Calculated properties

crystal & case & theory & remark & net Ru loading per cycle at T = 300 °C [atoms/nm²] \\
\hline
thermal ALD of Ru on Ru(10-11) from Ru(PhEt)(chd), then H2O & doses: 10 Pa for 2 s then 100 Pa for 10 s, with 5 s purges, PhEt: ethylbenzene, chd: 1,3-cyclohexadiene & a mean-field microkinetic model on rev-vdW-DF2 (worse than guessing on published processes) & this model missed its lab check; the model has no sink for the precursor's carbon, so any that stays limits growth; no growth of Ru, with solid C favoured; that may be false, as this functional puts deposition too far uphill; not yet steady & 0.075 \\